DFT results

r2SCAN gives Ba6Sr2Mg (space group Cm) a V/N of 56.9 Å³/atom.